DFT results

According to DFT (r2SCAN), Pt3Ir2Co (Cmmm, No. 65) has a formation energy of 0.05 eV/atom.